DFT results

Calculations on He migration by the interstitial mechanism in IrAl (Pm-3m) with PBEsol + harmonic transition-state theory on rescaled r2SCAN geometries and vibrations (remark: not checked against measurements; the real crystal is probably full of vacancies, unlike this ideal one; most of the impurity would be trapped at vacancies, so a measured diffusivity would be lower) yield a log₁₀ D (D in m²/s) at 100 °C of -17.5, a log₁₀ D (D in m²/s) at 400 °C of -12.4, a log₁₀ D (D in m²/s) at 800 °C of -10.0, an apparent activation energy of the diffusion coefficient at 400 °C of 0.85 eV and a base-10 logarithm of the Arrhenius prefactor for diffusion in m²/s at 400 °C of -6.0. Calculations on Cl diffusing interstitially in dititanium nitride (Ti2N) (No. 136) (Cl on the N site with that atom kicked out in the ground state, along the fastest diffusion direction, [001]) with r2SCAN+rVV10 + harmonic transition-state theory on rescaled r2SCAN geometries and vibrations (remark: not checked against measurements; the lowest interstitial has a host atom off its site, which may take a high barrier to reach; in the undisturbed crystal it would dissolve less, bind to vacancies more strongly and perhaps move faster; one saddle of the network is mostly a move of host atoms, with an assumed prefactor; reaching this path from the most stable site may cost more) yield a log₁₀ D (D in m²/s) at 100 °C of -10.6, a log₁₀ D (D in m²/s) at 400 °C of -9.2, a log₁₀ D (D in m²/s) at 800 °C of -8.5, an apparent activation energy of the diffusion coefficient at 400 °C of 0.24 eV and a base-10 logarithm of the Arrhenius prefactor for diffusion in m²/s at 400 °C of -7.4.